Computed values

Within r²SCAN on r²SCAN+rVV10 geometries, an Al atom (bonded to 3 H and N, and to O of the surface) of intact adsorbed AlH3(NMe3) on hydroxylated α-Al2O3(0001), with 15.3 bridging OH per nm² (coverage 0.73 per nm²) is found to have a ground-state QTAIM charge of Al of 2.29 e, a Bader charge of Al with the core hole (hole charge included) of 2.31 e and a ΔN_Bader of the adsorbate (core-hole state minus ground state, overestimates charge transfer) of 0.20.
Within PBEsol ΔSCF on HSE06 geometries, an O atom (bonded to 1 H at 0.97 Å, 3 Zn at 2.07 to 2.27 Å and 1 In at 2.39 Å; bonded to the added H; 7.0 Å into the amorphous InGaZn4O7 from the interface) at N on O's site with added H (charge +5; spin moment 1 μB; 6.7 Å into the amorphous InGaZn4O7 from the interface) in a stack of amorphous InGaZn4O7 capped with amorphous Al2O3 (remark: atoms' shifts narrowly missed their lab check; one small model of the interface; includes a wider rearrangement of the stack; an unsure alignment; atoms move off their sites) is found to have an O 1s initial-state shift referenced to the same atom without the defect of 1.74 eV and a screening part of the defect-induced O 1s core-level shift (same atom, with vs. without the defect) of 0.69 eV.
Pca2_1 HfO2:(Gd,Si) with 12.5% Gd and 6.25% Si on the cation sublattice and 3.12% charge-compensating V_O on the O sublattice (no applied stress, one quasirandom Hf26Gd4Si2O62 supercell, single-domain homogeneous reversal by way of the T phase (P4_2/nmc)) was studied in r²SCAN+rVV10 (remark: not checked against measurements; the polar phase is strongly distorted; includes an atom's hop to another site; the tetragonal structure is distorted), where its ferroelectric switching energy barrier equals 67.8 meV per formula unit, its relative energy of the reversed state (initial state = 0, dopants not redistributed) equals 18.8 meV per formula unit and its P_s along c (ΔP/2) equals 37.1 μC cm⁻².
A surface O atom (bonded to 2 Hf, and to N of the adsorbate; accepting an H bond from O; 0.2 Å below the adsorbate-free surface's top heavy atom) beside reacted NF3 (split into NO (with O from the slab, on O) and 3 × F (on Hf)) on hydroxylated monoclinic HfO2(001), with 7.6 bridging OH per nm² (coverage 0.95 per nm²) was studied in r²SCAN ΔSCF on r²SCAN+rVV10 geometries (remark: its lab check passed, but had no case like this; other products may be lower), where its initial-state component of the O 1s binding energy shift with respect to the substrate line equals 1.33 eV.
wurtzite-type ZnO containing Y at 4.17% of cation sites and charge-balancing cation vacancies at 2.08% of cation sites (fully relaxed, single Zn45Y2O48 SQS) was studied in GGA-PBEsol (remark: not checked against measurements), where its ε_⊥^S (static, E ⊥ c) equals 10.40 and its static dielectric constant along c at fixed strain equals 11.43.
Within HSE06 on r²SCAN geometries, an O atom (neighbours Zn at 1.90 Å (which has 4 O), Zn at 1.94 Å (4 O), Zn at 1.98 Å (4 O), Zn at 2.25 Å (5 O); 2.56 Å from the defect) at interstitial H (charge -1; as H on metal; nearest metals In at 1.8 Å, Zn at 2.5 Å, Zn at 2.6 Å, Zn at 2.7 Å and Zn at 3.2 Å) in indium zinc oxide (amorphous, 1 In per 3 Zn) (remark: such values missed their lab check; a learned potential made the glass; usually not the lowest form at this charge) is found to have a C_Q (e²qQ/h) of ¹⁷O of 2.73 MHz and an asymmetry parameter η of the electric field gradient tensor of 0.72.
H trapped at a vacancy of Si in CoSi (space group P213) was studied in r²SCAN+rVV10 on rescaled r²SCAN geometries (remark: not checked against measurements), where its log10 of the vacancy concentration per host atom required to trap 50% of the H at 100 °C equals -19.7, its log10 of the vacancy concentration per host atom required to trap 50% of the H at 400 °C equals -11.1 and its log10 of the vacancy concentration per host atom required to trap 50% of the H at 800 °C equals -7.1.
Within r²SCAN+rVV10 on r²SCAN geometries, one impact of a neutral 25 eV He atom on clean W(100) surface (normal incidence, impact line 0.81 Å from a top W atom and 1.67 Å from another W atom 1.5 Å below the top, slab at 0 K) (remark: not checked against measurements; one trajectory, not a mean; too near zero to tell its sign) is found to have a reaction energy for initial slab + free projectile → relaxed slab + outgoing species at rest of -0.11 eV.
GaN in the NaCl (B1) structure containing 4.17% magnesium and 4.17% tin on the metal sites (fully relaxed, single Ga44Mg2Sn2N48 SQS) was studied in HSE06 on r²SCAN+rVV10 geometries (remark: this method missed its lab check), where its calculated bandgap energy (counting any defect levels) equals 1.8 eV.
Within PBEsol ΔSCF on r²SCAN+rVV10 geometries, a C atom (in C13H17HfO; bonded to H, 2 C and Hf, and to Ru of the surface; one of 2 alike) of reacted Hf(MeCp)2Me(OMe) (split into C13H17HfO (on Ru) and CH3 (on Ru)) on clean Ru(0001) surface (adsorbed at an areal density of 0.63/nm²) (remark: not checked against measurements; other products may be lower) is found to have a core-level C 1s binding-energy shift (relative to C bonded to H, 2 C and Hf in gaseous Hf(MeCp)2Me(OMe), a mean over 4 such atoms, after adding the adsorbate-free surface's work function) of -0.13 eV.
Within GGA-PBEsol, AlCo (space group Pm-3m) (under equibiaxial tensile strain in the (110) plane, relaxed along the normal) is found to have a mean in-plane Cauchy stress at a biaxial strain of 12% of 24.2 GPa, a mean in-plane Cauchy stress at a biaxial strain of 14% of 24.1 GPa and a mean in-plane Cauchy stress at a biaxial strain of 16% of 23.0 GPa.
Within r²SCAN+rVV10//rev-vdW-DF2, an overlayer of O adatoms on the Al/Cu-terminated θ-phase CuAl2(101) surface (A = 1.41 nm²) (remark: not checked against measurements; the surface itself rearranges; may be far too high, as forms that rebuild the surface were set aside; the thin slab's top layer has slid) is found to have a mean energy of formation per adsorbate from O2(g) at 13.5 per nm² of -4.50 eV.